Computed values

ordered Zr0.5Ti0.5WSi4 (C222, no. 21)
functional: AM05
electronic DOS in a window of about ±0.4 eV centered on the Fermi energy: 0.317 states/eV per atom

Mg2ScNi9 (R-3m, no. 166)
functional: GGA-PBEsol
electronic DOS in a window of about ±0.4 eV centered on the Fermi energy: 1.055 states/eV per atom
spin polarization near the Fermi level: -12.06 %
maximum local spin moment: 0.181 Bohr magnetons

Ni2Cu3Al5 (Cm)
functional: r²SCAN
electronic DOS in a window of about ±0.4 eV centered on the Fermi energy: 0.280 states/eV per atom

YScSe2 (Cm, no. 8)
functional: r²SCAN
electronic DOS in a window of about ±0.4 eV centered on the Fermi energy: 0.440 states/eV per atom
modulus of rigidity (Hill average): 50.59 GPa
Young's modulus (Voigt–Reuss–Hill average): 126.5 GPa
ν_H: 0.250
longitudinal sound speed in the polycrystalline material: 5.287 km/s
polycrystalline transverse sound velocity: 3.051 km/s